Compound & Case & Theory & Remark & Result \\
\hline
freestanding (100)-oriented cubic Fm-3m ZrO$_2$ thin film with a thickness of 4 cation layers & uncovered surfaces & LDA on r²SCAN+rVV10 geometries & not checked against measurements; the film left that phase as it relaxed, and what it became depends on the search & surface excess energy per unit area relative to the parent crystal, averaged over both sides 1.538 J m-2; ΔE$_{tot}$ w.r.t. the bulk P21/c phase 714.2 meV per cation; size of the vacuum-level shift from one face to the other 0.00 eV \\
freestanding HfO$_2$ membrane with (011) faces and 8 cation layers, derived from the polar oIII polymorph (Pca2_1) & polar c axis, 1 O replaced with Cl (2 Cl per O) on each face of a 37 Å² surface cell & r²SCAN+rVV10 & not checked against measurements; includes the effect of the field from its faces' net charge; it may have no barrier to the lower form; only metastable & surface excess energy per unit area, averaged over the top and bottom surfaces and referenced to the crystal and free HCl and H$_2$O at 0 K 1.056 J m-2; relative energy ΔE with the bulk m-phase (P21/c) and isolated HCl and H$_2$O at 0 K as reference states 350.8 meV per cation; relative energy (vs. this slab's lowest-energy structure found) 12 meV per cation \\
(0001) slab in vacuum with 4 cation layers cleaved from bulk wurtzite AlN (space group P6_3mc) & bare, faces named by its polarization as cut & LDA on r²SCAN+rVV10 geometries & not checked against measurements; the film left that phase as it relaxed, and what it became depends on the search & surface excess energy per unit area relative to the parent crystal, averaged over both sides 2.228 J m-2; energy relative to bulk wurtzite (P63mc) 579.3 meV per cation; vacuum level offset ΔE$_{vac}$ (positive polar face minus negative polar face) -0.02 eV \\
a free-standing (001) film of 6 cation layers cut from polar orthorhombic (Pca21) Hf0.5Zr0.5O2 & polar axis c, Hf and Zr in alternate planes, at +3% biaxial strain, bare, faces named by its polarization as cut & r²SCAN on r²SCAN+rVV10 geometries & not checked against measurements; the film left that phase as it relaxed, and what it became depends on the search & surface excess energy per unit area, averaged over both sides and referenced to the equally strained crystal 1.403 J m-2; relative energy (unstrained monoclinic P21/c bulk taken as zero) 531.1 meV per cation; vacuum level offset ΔE$_{vac}$ (positive polar face minus negative polar face) 0.00 eV \\
free-standing (100)-cut membrane of rutile-structured GeO$_2$ (P42/mnm) comprising 2 cationic layers & uncovered surfaces & LDA on r²SCAN+rVV10 geometries & not checked against measurements; the film left that phase as it relaxed, and what it became depends on the search & surface excess energy per unit area relative to the parent crystal, averaged over both sides 0.989 J m-2; formation energy from the bulk rutile polymorph (P42/mnm) 781.7 meV per cation; size of the vacuum-level shift from one face to the other 0.00 eV \\